Computed values

| crystal | space group | case | theory | remark | result |
|---|---|---|---|---|---|
| SrSiAs2 | I-42d, No. 122 | (110) face, t_film = 10.1 Å | N12-SX | - | ionization potential 4.4 eV |
| Na5MoNO4 | Cmcm, No. 63 | substitutional Ge impurity at the N site (Ge_N), 1/4 substitution | HSE06 | - | net μ_spin per cell 1 μ_B; largest local spin magnetic moment μ_spin 0.272 μ_B |
| hcp Ba | P63/mmc | (0001) surface, 10.7 Å film | MS-PBEl | - | surface energy γ 0.3 J m⁻² |
| Au3Te6Br2Cl | P1, No. 1 | - | r²SCAN+D3(BJ) | - | V/N 29 Å³/atom |
| MoVC2 | - | (10-10) slab, ≈10 Å thick, C → Ge substitution at the outermost C sites | HSE06 | - | calculated band gap 0.0 eV |
| TaNbSn2S4Se4 | P-1, No. 2 | - | vdW-DF2 | doubtful: it includes the strain energy of another functional's geometry | E_form -0.7 eV/atom |
| Ta7Mo | C2/m, No. 12 | substitutional Hf impurity at the Ta site (Hf_Ta) (next to 8 Ta), 1/28 substitution | rev-vdW-DF2 | - | density of states within about 0.4 eV of the Fermi energy 1.206 states/eV per atom |
| TiRh3 | Pm-3m, No. 221 | substitutional Sr impurity at the Rh site (Sr_Rh), 1/24 substitution | r²SCAN | - | a-axis lattice constant 3.863 Å; avg. dopant–NN distance (12 neighbors) 2.870 Å; relative change in mean atomic volume 3.360 % |
| PtSe | P42/m, No. 84 | (110) face, t_film = 11.9 Å | PBEsol | - | surface energy γ 1.2 J m⁻² |
| NbWMo2Si2Ge6 | Imm2, No. 44 | - | r²SCAN | - | mean separation ⟨d⟩ between niobium and its 10 closest neighbors 2.711 Å |
| MgLaAgSi2 | I-4m2, No. 119 | (100) face, t_film = 4.2 Å | HSE06 | doubtful | calculated direct gap E_g,dir 0.222 eV |
| BeZnS2 | I-42d, No. 122 | (110) face, t_film = 3.6 Å | PBEsol | - | surface energy γ 0.5 J m⁻² |
| Hf3ZrSeTe7 | Cm, No. 8 | isolated sheet, layer count 1 | r²SCAN+D3(BJ) | - | density of states within about 0.2 eV of the Fermi energy 0.140 states/eV per atom |
| UAsSb | P4/nmm, No. 129 | neutral Sb antisite on the As site (Sb_As), supercell size: 24 atoms | SOGGA11 | doubtful | net μ_spin per cell 0.126 μ_B |
| Mg2Hg3Zn2Te7 | P1 | In substituting for Zn (site 1 of 2), 1 in 4 | HSE06 | doubtful: it includes the strain energy of another functional's geometry | ΔE_sub 1.1 eV |
| Li4Ca3Si2N6 | C2/m, No. 12 | neutral missing Li atom (V_Li), supercell size: 30 atoms | r²SCAN+D3(BJ)-ATM | doubtful: the moment doesn't fit the electron count, so bands are partly filled on this k-mesh | calculated widest DOS gap near the Fermi level E_F 2.936 eV; calculated occupied-unoccupied gap 0.000 eV |
| Al2PSb | I-42d | Sn substituting for Sb, 1 in 16 | HSE06 | - | ΔE_sub 1.8 eV |
| ZrSnO4 | Pmma, No. 51 | - | PBEsol | - | V/N 12 Å³/atom |
| In5N3P2 | R3m, No. 160 | neutral missing N atom (V_N) (site 1 of 3), 30-atom supercell, referenced to the pure elements | PET-OMAD-S (machine-learned potential) | - | formation energy 1.1 eV |
| BaBr2 | P31m | Sr substituting for Ba (site 1 of 2), 1 in 9 | r²SCAN | - | a-axis lattice constant 8.525 Å; lattice constant c 4.818 Å; avg. dopant–NN distance (9 neighbors) 3.272 Å; relative change in mean atomic volume -1.579 % |
| Sc2BiSe | R3m, No. 160 | - | MS-PBEl | - | density of states within about 0.2 eV of the Fermi energy 0.607 states/eV per atom; mean Fermi speed 3.349 10⁵ m/s |
| Ti3MoRu2 | P4/mmm, No. 123 | substitutional Fe impurity at the Ru site (Fe_Ru), 1/8 substitution | r²SCAN | - | ΔE_sub 1.4 eV |
| SrYIr4 | F-43m, No. 216 | substitutional La impurity at the Sr site (La_Sr), 1/4 substitution | r²SCAN+D3(BJ)-ATM | - | ΔE_sub -1.3 eV |
| V4Mo3 | R-3m, No. 166 | (0001) face, t_film = 12.4 Å | PBEsol | - | density of states within about 0.2 eV of the Fermi energy 0.943 states/eV per atom |
| NiSnSb | R-3m, No. 166 | (0001) face, t_film = 7.0 Å | r²SCAN | - | mean nearest-neighbour distance 2.668 Å; height difference between the highest and lowest nuclei in the film 5.267 Å; shortest interatomic distance d_min 2.602 Å |
| Zr4Mn | I4/m, No. 87 | - | MACE-MPA-0 (machine-learned potential) | - | min. optical phonon freq. at Γ (imag. as negative) 63.56 cm⁻¹ |
| Mn4FeNi5 | P4/mmm, No. 123 | - | PBEsol | - | V/N 12 Å³/atom |
| Fe5Co | P-1 | - | HISS | - | density of states within about 0.4 eV of the Fermi energy 0.332 states/eV per atom; spin polarisation near the Fermi level -44.51 %; largest local spin magnetic moment μ_spin 3.088 μ_B |
| TaVIrCo2 | Cmmm, No. 65 | - | PET-OMat-S (machine-learned potential) | - | E_form -0.3 eV/atom |
| Hf2CrN3 | I4/mmm, No. 139 | (001) face, t_film = 13.1 Å | PET-OMat-S (machine-learned potential) | - | surface energy γ 0.8 J m⁻² |
| Ga5Al3N7P | Cm, No. 8 | - | PBEsol | - | density of states within about 0.4 eV of the Fermi energy 0.020 states/eV per atom |
| Hf3Zr2ScCoBi2 | Ama2 | - | MACE-MPA-0 (machine-learned potential) | - | bulk modulus 105 GPa |